Simulation summary

Q: What does HSE06 give for LuAlB2O6 in R-3?
A: The calculated smallest direct band-gap energy E_g,dir is 7.89 eV, the mass per unit volume is 5.58 g/cm3 and the energy above the lowest-energy combination of other phases is 16 meV per atom.